DFT results

* hydroxylated h-La2O3(0001) with 10.0 OH nm⁻², N atom (in C6H16N2Zr; bonded to 2 C and Zr; accepting an H bond from O; one of 2 alike) of the adsorbed product of the step O-H* + O-Zr(NEtMe)3* → (O)2Zr(NEtMe)2* + HNEtMe (earlier: Zr(NEtMe)4 binds at O-H and loses NEtMe as HNEtMe), coverage 0.83 per nm²: r2SCAN ΔSCF on r2SCAN+rVV10 geometries (remark: not checked against measurements; one of several forms of this termination; the surface is metastable, as it has a lower form; the product may have lower forms) initial-state part of the N 1s shift (relative to N bonded to 2 C and Zr in gaseous Zr(NEtMe)4) -1.19 eV
* clean (110) surface of molybdenum, N atom (in C8H24N4Ta; bonded to 2 C and Ta) of the adsorbed product of the step Ta(NMe2)5 → Ta(NMe2)4* + NMe2*, coverage 0.89 per nm²: r2SCAN ΔSCF on r2SCAN+rVV10 geometries (remark: not checked against measurements; the product may have lower forms) initial-state part of the N 1s shift (relative to N bonded to 2 C and Ta in gaseous Ta(NMe2)5, a mean over 5 such atoms, after adding the adsorbate-free surface's work function) 2.04 eV
* bare (100) face of TiN, N atom (in C6H18N3Zr; bonded to 2 C and Zr) of the adsorbed product of the step Zr(NMe2)4 → Zr(NMe2)3* + NMe2*, coverage 0.86 per nm²: r2SCAN ΔSCF on r2SCAN+rVV10 geometries (remark: not checked against measurements; the program warned about the relaxation's electronic state; the product may have lower forms) initial-state part of the N 1s shift (relative to N bonded to 2 C and Zr in gaseous Zr(NMe2)4, after adding the adsorbate-free surface's work function) 0.61 eV
* H_fcc/Ru(0001) at θ_H = 1, N atom (bonded to 3 C and Al) of intact adsorbed AlH3(NMe3), coverage 0.99 per nm²: r2SCAN ΔSCF on r2SCAN+rVV10 geometries (remark: not checked against measurements) initial-state part of the N 1s shift (relative to N bonded to 3 C and Al in gaseous AlH3(NMe3), after adding the adsorbate-free surface's work function) 1.23 eV
* bare (110) face of In0.5Ga0.5As, N atom (in F2N; bonded to 2 F, and to As of the surface) of reacted NF3 (split into F2N (on As) and F (on Ga and In)), coverage 0.69 per nm²: r2SCAN ΔSCF on r2SCAN+rVV10 geometries (remark: not checked against measurements; the alloy is an ordered stand-in; other products may be lower) initial-state component of the N 1s binding energy shift with respect to N coordinated by 3 F atoms in gaseous NF3 -3.75 eV